Computed values

[r2SCAN+rVV10 with HSE06 band edges] Sb2TeSe2 (space group R3m), Te vacancy (V_Te) (remark: further charges may be stable): transition level above valence band (+2/0) = 0.37 eV, transition level below conduction band (+2/0) = 0.27 eV
[r²SCAN] BeZnGe2As4 (space group I-4), neutral As vacancy, As-rich: formation energy = 2.39 eV
[r²SCAN] NiAg2Ba2O2Se2 (space group I4/mmm), neutral O vacancy (V_O), under oxygen-rich conditions: formation energy = 3.11 eV
[HSE] 2H-AlN, Ca atom occupying an Al lattice site paired with a N vacancy (Ca_Al–V_N): binding energy (positive if they attract) (Ca_Al(0) + v_N(+2) → Ca_Al–v_N(+2)) = 2.98 eV, binding energy (positive if they attract) (Ca_Al(0) + v_N(+1) → Ca_Al–v_N(+1)) = 2.39 eV, binding energy (positive if they attract) (Ca_Al(-1) + v_N(+1) → Ca_Al–v_N(0)) = 1.65 eV, binding energy (positive if they attract) (Ca_Al(-1) + v_N(0) → Ca_Al–v_N(-1)) = 1.28 eV, binding energy (positive if they attract) (Ca_Al(-1) + v_N(-1) → Ca_Al–v_N(-2)) = 0.83 eV
[HSE] zinc-blende GaP (space group F-43m), Cd atom occupying a Ga lattice site paired with a Si atom occupying a Ga lattice site (Cd_Ga–Si_Ga): binding energy (positive if they attract) (Cd_Ga(-1) + Si_Ga(+1) → Cd_Ga–Si_Ga(0)) = 0.39 eV
[r²SCAN] NaSr3NbO6 (space group R-3c), (01-12) surface, ending in half a plane of NaSr over O: surface energy = 1.09 J/m2
[HSE] VCu2RbS4 (space group Ama2), Cu-on-vanadium antisite (Cu_V): transition level above valence band (+1/-1) = 0.70 eV, transition level below conduction band (+1/-1) = 1.45 eV, transition level above valence band (-1/-2) = 1.53 eV, transition level below conduction band (-1/-2) = 0.62 eV
[r2SCAN+rVV10 with HSE06 band edges] SbAs3Se6 (space group P2_1/m), N atom occupying a Se lattice site (N_Se), 2e position (0.6, 0.25, 0.44), grown under conditions most conducive to this defect: formation energy with Fermi level in mid gap = 2.24 eV